DFT results

- Tl$_{2}$Hg$_{3}$S$_{4}$ (C2/c): LAK lattice constant a 12.153 Å, unit-cell parameter b 6.853 Å, lattice parameter c 13.940 Å, unit-cell angle β 111.52 deg